When a two-dimensional crystal of GaInSe2 [P-3m1, no. 164] (1 layer) is calculated with DFT-LDA (remark: doubtful), the electron affinity is 4.38 eV.